Crystal & Symmetry & Case & Method & Remark & Incompressibility [GPa] & observed \\
\hline
BiCuPSr$_2$ & P2$_1$/m & - & MACE-MPA-0 (machine-learned potential) & - & 27 & - \\
Ba$_6$O$_8$Zr & Fm$\bar{3}$m & - & SevenNet-l3i5 (machine-learned potential) & - & 71 & - \\
MnNi$_3$ & P6$_3$/mmc & - & DFT-PBEsol & - & 196 & - \\
K2CrCl2Br2 & I4/mmm & - & PET-OMat-S (machine-learned potential) & - & 20 & - \\
Sb$_2$Tl & P6/mmm & - & DFT (LDA) & - & 55 & - \\
B$_6$La & Pm$\bar{3}$m & at the lattice parameters of CaB$_6$ & DFT-r2SCAN & - & 188 & unstrained B6La (Pm-3m): bulk modulus 163.2 GPa (single crystal, 300 K, from measured elastic constants, sound velocity) \\
Au$_3$Cu$_2$ & R$\bar{3}$m & - & PET-OMAD-S (machine-learned potential) & - & 159 & - \\
GeHfLiRh & F$\bar{4}$3m & - & DFT-HSE06 & - & 157 & - \\
IrKS$_2$ & P6$_3$/mmc & - & DFT-PBEsol & - & 76 & - \\
RhPtNiGa & F-43m & - & PET-OMat-S (machine-learned potential) & - & 196 & - \\
GaIr$_2$Sc & Fm$\bar{3}$m & - & DFT-r2SCAN & - & 213 & - \\
CCoFe$_2$Sc & P4/mmm & - & DFT-PBEsol & doubtful: the cell is unstable against strain in DFT & 207 & - \\
MgCd & R-3m & - & MACE-MPA-0 (machine-learned potential) & - & 35 & - \\
GeLuPt$_3$ & P4mm & - & DFT-HSE06 & - & 137 & - \\
WRu6Al5 & Cmmm & - & DFT-r2SCAN & - & 241 & - \\
Au$_5$InPd$_6$ & P2/m & at the lattice parameters of Pd$_6$Au$_5$Ag & DFT-PBEsol & - & 196 & - \\
Cu$_4$IrNb & F$\bar{4}$3m & - & DFT-r2SCAN & - & 224 & - \\
HfIr$_3$Y$_2$ & P4/mmm & - & DFT-PBEsol & - & 160 & - \\
BSe & R3m & - & DFT (LDA) & - & 52 & - \\
MgNb$_6$Pd$_3$ & Amm2 & - & DFT-PBEsol & - & 170 & - \\
Co$_5$IrTaTi & Pmm2 & - & DFT-PBEsol & - & 269 & - \\
MnSe$_2$Te$_2$Zn$_3$ & Cmm2 & at the lattice parameters of MnNi$_3$Te$_2$Se$_2$ & DFT-PBEsol & - & 84 & - \\
Cs2Ag2HfSe4 & C222 & - & DFT-r2SCAN & - & 23 & - \\
Fe$_8$Ge$_4$Li$_3$Zn & I4/mmm & - & DFT-r2SCAN & doubtful: it relaxed to a cell whose proportions differ from the given one's by over 8% & 64 & - \\